Calculated properties

PBEsol gives a sheet of WMo3O12 (+1% uniaxial strain in its plane, at right angles to a shortest lattice vector) (remark: doubtful: the gap is so narrow that the bands may be crossed or inverted) a calculated energy gap of 0.07 eV.

HSE06@PBE predicts that Si3Ge3N8 [R3, no. 146] has a calculated minimum vertical band gap of 4.430 eV.

PBE gives ZrTa [P4/mmm] a lattice parameter along the a axis of 2.920 angstrom, a lattice constant c of 4.819 angstrom, a mass per unit volume of 11.00 g/cm^3 and an avg. NN distance r_NN of 2.920 angstrom.

When Cs2MnF6 (Fm-3m) is measured, the density is 4.068 g/cm³ (K2PtCl6 type, X-ray density) and a = 8.92 Å (K2PtCl6 type). PBEsol predicts that Cs2MnF6 (cesium manganese fluoride) [Fm-3m, no. 225] has a mass per unit volume of 4.142 g/cm^3, an avg. NN distance r_NN of 2.117 angstrom, a lattice parameter along the a axis of 8.867 angstrom and an average distance from the Cs site to its 12 nearest neighbors of 3.160 angstrom.

LDA gives an atomically thin sheet of NbReS4 (niobium rhenium sulfide) (biaxially strained in plane by +1.6%) a calculated energy gap of 0.89 eV.

LDA gives intermetallic Pt2AgZn [Pmmm, no. 47] (+2% (100) biaxial strain) a N(E) within ~0.2 eV of E_F of 0.364 states/eV per atom and an avg. Fermi velocity v_F of 7.624 10⁵ m/s.

LDA predicts that cubic RbPbBr3 [Pm-3m] has a calculated energy gap of 1.33 eV.

PET-OMat-S (machine-learned potential) predicts that HfTiO4 (hafnium titanium oxide) [C2, no. 5] (-2% (001) biaxial strain) has an atomic volume of 12.8 Å³/atom.

LDA gives InNa3O2 (indium sodium oxide) [Pmmm, no. 47] a N(E) within ~0.4 eV of E_F of 0.241 states/eV per atom.

PBEsol gives Sb2B3N5 [R3m, no. 160] (-1% [0001] uniaxial strain) a calculated energy gap of 0.00 eV.

PBE gives TaNb2C3 [P-3m1] (-0.8% biaxial strain in the (0001) plane) an atomic volume of 11.1 Å³/atom.

PBEsol predicts that Ba4Sb3 (barium antimonide) [I-43d, no. 220] has a lowest zone-centre optic mode frequency (negative when imaginary) of 45.11 cm⁻¹.